First-principles data

r²SCAN+rVV10 predicts that the ligand transfer F* + SiCl2(CH3)2 → Cl* + SiFCl(CH3)2, which hands Cl to a top In atom (originally bonded to 6 F) on InF3(01-12) (1.17 nm² cell) has a Cl-In separation at the saddle point (bond formed in the reaction) of 2.45 Å, a Si-F separation at the saddle point (bond formed in the reaction) of 1.79 Å, a r(Si-Cl) at the TS, bond broken of 2.53 Å, a F–In distance at the saddle point, shorter of two bonds broken by the reaction of 2.11 Å, a F-In interatomic distance at the saddle point, longer of two bonds the reaction breaks of 3.50 Å and a lower limit of the imaginary vibrational frequency at the transition state of 70 cm^-1.